DFT results

At the PBEsol level, triclinic CuWO4 ((001) in-plane biaxial strain of +2.4%, no out-of-plane cell relaxation) shows a mean density of states in a window of roughly ±0.4 eV centred on E_F of 0.414 states/eV per atom, an energy difference ΔE with respect to the unstrained lattice of 11.83 meV per atom and a mean in-plane normal stress in the tension-positive convention of 7.225 GPa.
According to r2SCAN, CaLaY2Te4 (Imma) (Imma order with 62% unlike pairs) has a mean density of states in a window of roughly ±0.4 eV centred on E_F of 0.537 states/eV per atom and a configurational energy (P2/m ordering taken as zero) of 19.68 meV per atom.
According to PBEsol, Cu5O8 (F-43m, #216) has a mean density of states in a window of roughly ±0.4 eV centred on E_F of 0.754 states/eV per atom, a DOS spin polarization near E_F of 45.79 % and a largest atomic spin magnetic moment of 0.534 μB.
At the r2SCAN level, HfNb2Pd15Si3 (Cmmm, #65) shows a mean density of states in a window of roughly ±0.4 eV centred on E_F of 0.592 states/eV per atom.
At the HSE06+D3(BJ) level, NbW3SSe7 (P3m1, #156) shows a mean density of states in a window of roughly ±0.4 eV centred on E_F of 0.167 states/eV per atom.
At the HSE06 level, Zr4V4SiGe3 (Pm, #6) shows a mean density of states in a window of roughly ±0.4 eV centred on E_F of 0.435 states/eV per atom.
According to MS1, Bi2Ir2O7 (Fd-3m) has a mean density of states in a window of roughly ±0.4 eV centred on E_F of 0.337 states/eV per atom.
According to rVV10, VMo3S7Se (Cm, #8) (ε_[001] = -2%, uniaxial) has a mean density of states in a window of roughly ±0.4 eV centred on E_F of 0.348 states/eV per atom, an energy difference ΔE with respect to the unstrained lattice of 4.237 meV per atom and a tension-positive uniaxial stress of -3.665 GPa.
According to PBEsol, PdCo3Ni4Ge4 (P3m1, #156) has a mean density of states in a window of roughly ±0.4 eV centred on E_F of 0.763 states/eV per atom.
At the SCAN level, CGe14Si (P3m1, #156) shows a mean density of states in a window of roughly ±0.4 eV centred on E_F of 0.071 states/eV per atom.
According to PBEsol, Pt4Ni3PdAu4Ga4 (I4mm, #107) has a mean density of states in a window of roughly ±0.4 eV centred on E_F of 0.358 states/eV per atom.
At the OFR2 level, TiHf2VO8 (C222, #21) ((100) in-plane biaxial strain of +2%, no out-of-plane cell relaxation) shows a mean density of states in a window of roughly ±0.4 eV centred on E_F of 0.176 states/eV per atom, a DOS spin polarization near E_F of 97.08 % and a largest atomic spin magnetic moment of 0.957 μB.
According to HSEsol, TaNb3As4Se4 (C2, #5) has a mean density of states in a window of roughly ±0.4 eV centred on E_F of 0.390 states/eV per atom.
At the WC level, Au8Zn2In (C2/m, #12) shows a mean density of states in a window of roughly ±0.4 eV centred on E_F of 0.271 states/eV per atom.
At the r2SCAN level, Fe2Au3Ge (P63/mmc, #194) shows a mean density of states in a window of roughly ±0.4 eV centred on E_F of 0.664 states/eV per atom, a DOS spin polarization near E_F of -62.52 % and a largest atomic spin magnetic moment of 3.284 μB.
At the HSE06 level, Ti5CuNi2 (I4/mmm) shows a mean density of states in a window of roughly ±0.4 eV centred on E_F of 1.094 states/eV per atom.